First-principles data

1. Mn-substituted 4H-SiC (P63mc, 6.25% of Si atoms replaced, dopant density 3.0×10²¹ cm⁻³), periodically repeated neutral dopants, k site coordinated by 4 C, r2SCAN lattice constants of the pristine host, site symmetry 3m, no SOC: LAK on r²SCAN geometries (remark: not checked against measurements; another form is close in energy, and other methods may prefer it) calculated mean energy of the second-lowest majority-spin Mn d level in the gap above the valence band edge 2.05 eV, calculated bottom of the second-lowest majority-spin Mn d level in the gap (above the valence band edge) 1.87 eV, calculated top of the second-lowest majority-spin Mn d level in the gap (above the valence band edge) 2.32 eV, occupancy of the next-to-lowest majority-spin Mn d level within the gap 0.0 %, share on Mn of the second-lowest majority-spin Mn d level in the gap 46 %